Simulation summary

## tetragonal PdTaF6 (space group I4/mmm)
r2SCAN results
size of the spin moment per palladium atom with spin-orbit interaction included: 0.79 μ_B
total spin magnetic moment with spin-orbit coupling: 0.98 μB per formula unit

## AgCd2TeO6 (space group P1)
r2SCAN results
size of the spin moment per silver atom with spin-orbit interaction included: 0.43 μ_B

## tetragonal Hf3Cu5 (space group P4/mmm)
r2SCAN results
size of the spin moment per hafnium atom with spin-orbit interaction included: 0.15 μ_B

## monoclinic FePt8Zn2 (space group C2/m)
r2SCAN results
size of the spin moment per iron atom with spin-orbit interaction included: 3.47 μ_B
size of the spin moment per platinum atom with spin-orbit interaction included: 0.13 μ_B
total spin magnetic moment with spin-orbit coupling: 4.31 μB per formula unit

## monoclinic TlCu2F4 (space group C2/c)
r2SCAN results
size of the spin moment per copper atom with spin-orbit interaction included: 0.41 μ_B
total spin magnetic moment with spin-orbit coupling: 1.00 μB per formula unit

## orthorhombic PuOsH5 (space group Cmcm)
r2SCAN results
size of the spin moment per plutonium atom with spin-orbit interaction included: 4.23 μ_B

## Na4MgNp3N8 (space group R-3m)
r2SCAN results
size of the spin moment per neptunium atom with spin-orbit interaction included: 1.00 μ_B
total spin magnetic moment with spin-orbit coupling: 0.92 μB per formula unit

## monoclinic KNpO2(NO3)3 (space group C2/c)
r2SCAN results
size of the spin moment per neptunium atom with spin-orbit interaction included: 0.72 μ_B
total spin magnetic moment with spin-orbit coupling: 0.93 μB per formula unit

## hexagonal MnPd5Sn3 (space group P63/mcm)
r2SCAN results
size of the spin moment per manganese atom with spin-orbit interaction included: 4.04 μ_B
total spin magnetic moment with spin-orbit coupling: 4.02 μB per formula unit

## tetragonal IrPd4Pt4 (space group I4/mmm)
r2SCAN results
size of the spin moment per iridium atom with spin-orbit interaction included: 0.32 μ_B
size of the spin moment per palladium atom with spin-orbit interaction included: 0.15 μ_B
size of the spin moment per platinum atom with spin-orbit interaction included: 0.14 μ_B
total spin magnetic moment with spin-orbit coupling: 1.44 μB per formula unit

## Ce6IrBr10 (space group P-1)
r2SCAN+U results
size of the spin moment per cerium atom with spin-orbit interaction included: 1.04 μ_B

## rhombohedral Fr2RbAmF6 (space group R-3m)
r2SCAN results
size of the spin moment per americium atom with spin-orbit interaction included: 5.19 μ_B
total spin magnetic moment with spin-orbit coupling: 5.83 μB per formula unit

## orthorhombic Y4MnSn8 (space group Pmm2)
r2SCAN results
size of the spin moment per manganese atom with spin-orbit interaction included: 3.65 μ_B

## monoclinic Ac2AgNiO6 (space group P21/c)
r2SCAN+U results
size of the spin moment per silver atom with spin-orbit interaction included: 0.25 μ_B
size of the spin moment per nickel atom with spin-orbit interaction included: 1.06 μ_B

## Sr2PtAlO6 (space group R-3m)
r2SCAN results
size of the spin moment per platinum atom with spin-orbit interaction included: 0.01 μ_B
size of the spin moment per oxygen atom with spin-orbit interaction included: 0.00 μ_B
total spin magnetic moment with spin-orbit coupling: 0.02 μB per formula unit

## hexagonal CsNpO2(CO3) (space group P63/mmc)
r2SCAN+U results
size of the spin moment per neptunium atom with spin-orbit interaction included: 1.50 μ_B
total spin magnetic moment with spin-orbit coupling: 1.94 μB per formula unit

## ThPu2Se3 (space group C2/m)
r2SCAN+rVV10 results
size of the spin moment per plutonium atom with spin-orbit interaction included: 4.83 μ_B

## rhombohedral KBa4Np3O12 (space group R-3)
r2SCAN+U results
size of the spin moment per neptunium atom with spin-orbit interaction included: 1.58 μ_B
total spin magnetic moment with spin-orbit coupling: 5.64 μB per formula unit

## cubic TiV2W (space group Fm-3m)
r2SCAN results
size of the spin moment per titanium atom with spin-orbit interaction included: 0.66 μ_B
size of the spin moment per vanadium atom with spin-orbit interaction included: 1.05 μ_B
size of the spin moment per tungsten atom with spin-orbit interaction included: 0.43 μ_B
total spin magnetic moment with spin-orbit coupling: 2.77 μB per formula unit

## orthorhombic Gd2PuO6 (space group Immm)
r2SCAN+U results
size of the spin moment per gadolinium atom with spin-orbit interaction included: 6.82 μ_B
size of the spin moment per plutonium atom with spin-orbit interaction included: 2.18 μ_B
total spin magnetic moment with spin-orbit coupling: 15.86 μB per formula unit

## orthorhombic GdCoOs (space group Imma)
r2SCAN results
size of the spin moment per gadolinium atom with spin-orbit interaction included: 7.22 μ_B
size of the spin moment per cobalt atom with spin-orbit interaction included: 1.71 μ_B
size of the spin moment per osmium atom with spin-orbit interaction included: 0.41 μ_B
total spin magnetic moment with spin-orbit coupling: 5.54 μB per formula unit

## orthorhombic Tl2NiO4 (space group Ima2)
r2SCAN+U results
size of the spin moment per nickel atom with spin-orbit interaction included: 1.70 μ_B

## monoclinic RbTlFe2Cl8 (space group C2/m)
r2SCAN+U+rVV10 results
size of the spin moment per iron atom with spin-orbit interaction included: 3.90 μ_B

## tetragonal Rb2NiI5 (space group I4mm)
r2SCAN+U+rVV10 results
size of the spin moment per nickel atom with spin-orbit interaction included: 1.31 μ_B
total spin magnetic moment with spin-orbit coupling: 1.07 μB per formula unit